First-principles data

harmonic transition-state theory on rev-vdW-DF2 gives the decomposition of surface-bound MoO2Cl2 to surface-bound MoO2Cl and Cl on Mo(110) with 7.1 coadsorbed NH per nm² (supercell area of 1.12 nm²) (remark: this method missed its lab check on clean surfaces' barriers; the layer has a lower arrangement that the search missed; the layer rearranges into a higher form than its reference, and a lower one may exist; the search may have missed a lower arrangement of the layer; may be too fast, as any rise to the separated fragments isn't counted) a log10(reaction probability per collision from the gas) at 300 °C, site blocking by the layer ignored of 0.0.
harmonic transition-state theory on RPBE//rev-vdW-DF2 gives the reaction Co(Me-amd)2* → Co(CH3NC(CH3)NCH2)(Me-amd)* + H* on Co/Si-terminated CoSi(100) precovered with 6.4 Cl per nm² (1.56 nm² cell, Me-amd: N,N'-dimethylacetamidinate) (remark: may be too fast, as any rise to the separated fragments isn't counted) a log10(reaction probability per collision from the gas) at 300 °C, site blocking by the layer ignored of -35.1.
harmonic transition-state theory on RPBE//rev-vdW-DF2 predicts that the formation of 2 O* from O2* on the Si-terminated (112) facet of tetragonal MoSi2 initially covered by 12.1 O adatoms per nm² (supercell area of 1.24 nm²) (remark: the layer has a lower arrangement that the search missed; the surface itself rearranges; the layer rearranges into a higher form than its reference, and a lower one may exist; may include a further rebuilding of the surface; the path may rise further; any barrier to entering the layer is left out; only an estimate, as no saddle converged) has a log10(reaction probability per collision from the gas) at 300 °C, site blocking by the layer ignored of 0.0.
harmonic transition-state theory on optB88-vdW//rev-vdW-DF2 predicts that the surface dissociation step SiH3F* + * → SiH2F* + H* on Si/Ti-terminated Ti5Si3(0001) (remark: the same calculation in rev-vdW-DF2 missed its lab check on barriers; the saddle has no imaginary mode on a rigid slab; the program warned about an electronic state; the barrier may be too low, as DFT didn't follow the whole path; it probably has a faster way to split; the saddle is mainly another motion than the bond's breaking) has a log10 of the reaction probability per gas-surface collision at 300 °C of 0.0.
harmonic transition-state theory on rev-vdW-DF2 gives the reaction Rh(acac)(cod)* → Rh(CH3C(O)CHC(CH2)O)(cod)* + H* on Rh(111) precovered with 2.5 CH3 per nm² (1.57 nm² cell, acac: acetylacetonate, cod: 1,5-cyclooctadiene) (remark: this method missed its lab check on clean surfaces' barriers; the search may have missed a lower arrangement of the layer; any barrier to entering the layer is left out; may be too fast, as any rise to the separated fragments isn't counted) a log10(reaction probability per collision from the gas) at 300 °C, site blocking by the layer ignored of 0.0.
harmonic transition-state theory on r2SCAN+rVV10//rev-vdW-DF2 gives the reaction Ru(acac)2(CO)2* → Ru(acac)2(CO)* + CO* on Ru(0001) precovered with 1.3 acac per nm² (1.59 nm² cell, acac: acetylacetonate) (remark: the same calculation in rev-vdW-DF2 missed its lab check on clean surfaces' barriers; any barrier to entering the layer is left out; may be too fast, as any rise to the separated fragments isn't counted) a log10(reaction probability per collision from the gas) at 300 °C, site blocking by the layer ignored of 0.0.
harmonic transition-state theory on r2SCAN+rVV10//rev-vdW-DF2 gives the reaction Ir(EtCp)(chd)* → Ir(cyclo[C(CHCH3)CHCHCHCH])(chd)* + H* on Ir(111) precovered with 5.0 O per nm² (1.61 nm² cell, chd: 1,3-cyclohexadiene) (remark: the same calculation in rev-vdW-DF2 missed its lab check on clean surfaces' barriers; any barrier to entering the layer is left out; may be too fast, as any rise to the separated fragments isn't counted) a log10(reaction probability per collision from the gas) at 300 °C, site blocking by the layer ignored of 0.0.
harmonic transition-state theory on optB88-vdW//rev-vdW-DF2 predicts that the splitting of surface-bound AlH(CH3)2 into surface-bound Al(CH3)2 and H on the Al/Ni-terminated (110) face of NiAl already carrying 8.5 CO adsorbates per square nanometer (supercell area of 0.94 nm²) (remark: the same calculation in rev-vdW-DF2 missed its lab check on clean surfaces' barriers; any barrier to entering the layer is left out) has a log10(reaction probability per collision from the gas) at 300 °C, site blocking by the layer ignored of -0.5.